Simulation summary

Calculations on SnZnSe2 (R3m) (at 1 GPa) with rVV10 (remark: without LO-TO splitting) yield a highest phonon wavenumber at q = 0 (without LO–TO splitting) of 229 cm^-1.
Calculations on MnCo4 (I4/m) with HISS (remark: doubtful: it relaxed to a cell whose proportions differ from the given one's by over 8%) yield a cell volume per atom of 12.6 A^3/atom.
Calculations on K2MgSnTe4 (I-42m) with vdW-DF2 yield a cell volume per atom of 37.8 A^3/atom.
Calculations on Cd2Hg2ZnSTe4 (Cm) with r2SCAN yield a directional harmonic mean hole mass ⟨1/mh*⟩⁻¹ of 0.107 m_0, a highest Γ-point phonon frequency of the simulation cell of 286.0 cm^-1 and a mixing enthalpy with respect to Cm Cd4ZnSTe4 and Cm Hg4ZnSTe4 of 6.546 meV per atom.
With HSEsol, we obtain for Ta2WSiC4 (P3m1) (+1.6% biaxial strain in the (0001) plane, other dimensions held) a theoretical energy gap of 0.00 eV.
Calculations on PoGa2Te4 (I4/m) with r2SCAN+D3(BJ) yield a lowest ω_opt(Γ) (< 0 if imaginary) of 65.88 cm^-1, a mean electronic dielectric constant ε∞ of 12.22 and a directionally averaged long-wavelength refractive index of 3.496.
Calculations on Y2ScInN4 (Cmmm) (+2.4% biaxial strain in the (001) plane) with PBEsol (remark: without LO-TO splitting) yield a highest phonon wavenumber at q = 0 (without LO–TO splitting) of 590 cm^-1.
With GAM, we obtain for Li3Au4Zn (P4/mmm) (remark: doubtful: it relaxed to a cell whose proportions differ from the given one's by over 8%) a density of states N(E) averaged over approximately EF ± 0.2 eV of 0.259 states/eV per atom.